Calculated properties

1. a-HfO<sub>2</sub>, point defect Ru<sub>Hf</sub>, averaged over sites: HSE06 hybrid DFT (remark: this method missed its lab check; a learned potential made the glass) vertical charge transition level above the VBM, charge 0 to -1 3.69 eV, vertical trap depth below the conduction band edge for q = 0 → -1 1.92 eV, vertical charge transition level above the VBM, charge -1 to 0 1.63 eV, vertical trap depth below the conduction band edge for q = -1 → 0 3.98 eV, vertical charge transition level above the VBM, charge -1 to -2 4.54 eV, vertical trap depth below the conduction band edge for q = -1 → -2 1.07 eV